{"compound": "Sn2Pt2Se3S5", "system": "sheet", "method": "PET-OMAD-S (machine-learned potential)", "enthalpy of mixing from the two-dimensional end members SnPtS4 and SnPtSe4 of the same structure type [meV per atom]": 13.53}
{"compound": "PtS3SeSn", "system": "2D form", "method": "DFT-PBE", "remark": "doubtful: it includes the strain energy of another functional's geometry", "enthalpy of mixing from the two-dimensional end members SnPtS4 and SnPtSe4 of the same structure type [meV per atom]": 10.95}
{"compound": "SnPtSe2S2", "system": "sheet", "method": "HSEsol", "remark": "doubtful: it includes the strain energy of another functional's geometry", "enthalpy of mixing from the two-dimensional end members SnPtS4 and SnPtSe4 of the same structure type [meV per atom]": 21.73}